DFT results

[DFT (r2SCAN)] TlTeO2F in Cm: cell volume per atom = 20.2 Å³/atom
[DFT (LDA)] Pt3CuAl8 in R-3m: cell volume per atom = 16.4 Å³/atom
[r2SCAN+rVV10] K2Li2Be3F10 in Fdd2: cell volume per atom = 12.9 Å³/atom
[DFT (r2SCAN)] CoSiP3 in P2_1: cell volume per atom = 14.7 Å³/atom